Calculations on tetragonal GeSi7 (I-42m) with LDA yield a Debye temperature derived from elastic moduli of 565.6 K.
With PBEsol, we obtain for SrBiO2Br (Cmcm) a Debye temperature derived from elastic moduli of 220.1 K.
As measured, CdSe (P63mc) has a Debye temperature of 181 K. With PBE+D3, we obtain for wurtzite CdSe a Debye temperature derived from elastic moduli of 168.5 K.
Calculations on InAlSb2 (P3m1) with PBE yield a Debye temperature derived from elastic moduli of 227.3 K.